{"formula": "FeSi-type RuSi", "sg": "P213", "case": "(111) surface, ending in half a plane of Ru over 3 Si, from the bulk band edges", "xc": "HSE06", "ionisation energy [eV]": 4.94}
{"formula": "F6K2MoNa (100)", "sg": "Fm-3m, #225", "case": "terminated by half a plane of K2F2, with NaMoF4 beneath, from the bulk band edges", "xc": "r2SCAN+U", "ionisation energy [eV]": 4.32}
{"formula": "F12Sb2Zn (001)", "sg": "P-1, #2", "case": "F-terminated, with F, F and Sb beneath, from the bulk band edges", "xc": "HSE06", "ionisation energy [eV]": 12.42}
{"formula": "inverse spinel CuGa2O4 (100)", "sg": "Imma, #74", "case": "terminated by half a plane of CuO2, with Ga2O2 beneath, from the bulk band edges", "xc": "r²SCAN", "ionisation energy [eV]": 6.18}
{"formula": "Rb2BiMoO4(PO4)", "sg": "Ibca", "case": "(011) surface, ending in Rb over BiO, from the bulk band edges", "xc": "r²SCAN", "ionisation energy [eV]": 5.50}
{"formula": "B9CsH14 (100)", "sg": "P-1, #2", "case": "terminated by H (out of CsH), with half a plane of H, half a plane of H, Cs (out of CsH) and B beneath, from the bulk band edges", "xc": "r²SCAN", "ionisation energy [eV]": 5.81}
{"formula": "SrSnSiS4", "sg": "P21/m", "case": "(001) surface, ending in Sn over S, from the bulk band edges", "xc": "HSE06", "ionisation energy [eV]": 5.57}
{"formula": "Ba2InLaTe5 (010)", "sg": "Cmc2_1, #36", "case": "Te-terminated, with Te beneath, from the bulk band edges", "xc": "r2SCAN+rVV10", "ionisation energy [eV]": 5.80}
{"formula": "Na3NbS4 (010)", "sg": "Fdd2, #43", "case": "S-terminated, with S, S and Na beneath, from the bulk band edges", "xc": "HSE06", "ionisation energy [eV]": 6.74}
{"formula": "Fe4Mg3O24V6 (021)", "sg": "P-1, #2", "case": "terminated by half a plane of O, with O, O, O, O, half a plane of O and O beneath, from the bulk band edges", "xc": "HSE06", "ionisation energy [eV]": 8.94}
{"formula": "Bi2O4Sr (100)", "sg": "C2/m, #12", "case": "Bi-terminated, with 2 O beneath, from the bulk band edges", "xc": "r2SCAN+rVV10", "ionisation energy [eV]": 4.81}
{"formula": "B2CoO6Sn (01-12)", "sg": "R-3, #148", "case": "terminated by half a plane of B2O2, with 2 O beneath, from the bulk band edges", "xc": "HSE06", "ionisation energy [eV]": 8.31}
{"formula": "BaAl2Se4", "sg": "Cccm", "case": "(011) surface, ending in 2 Se over BaAl2, from the bulk band edges", "xc": "r2SCAN+rVV10", "ionisation energy [eV]": 6.38}
{"formula": "MoSe6W2 (0001)", "sg": "P3m1, #156", "case": "Se-terminated, with W, Se and Se beneath, from the bulk band edges", "xc": "r2SCAN+rVV10", "ionisation energy [eV]": 5.13}
{"formula": "As2TeSe2", "sg": "C2/m", "case": "(100) surface, ending in Te over As, from the bulk band edges", "xc": "HSE06", "ionisation energy [eV]": 5.14}
{"formula": "O3SiSn (001)", "sg": "P2/c, #13", "case": "terminated by half a plane of O, with O, O and Sn2O beneath, from the bulk band edges", "xc": "HSE06", "ionisation energy [eV]": 6.13}